zinc-blende boron phosphide (space group F-43m); PBE; lattice constant a 4.546 Å; density 2.954 g/cm³; mean distance to the nearest neighbour 1.969 Å; mean distance from P to its 4 nearest neighbours 1.969 Å [experiment: a = 4.538 Å (sphalerite, 298 K, low-temperature form), density 2.97 g/cm³ (cubic, theoretical density)]
germanium; LDA; highest zone-centre vibration of the computed cell 289.9 cm⁻¹
Ti3GeO8 (space group C2/m); PBEsol; volume 10 Å³ per atom
TiTaSi4 (space group F222), (110) surface, 4.1 Å film; PBEsol (remark: doubtful); density of states within about 0.2 eV of the Fermi level 0.698 states/eV per atom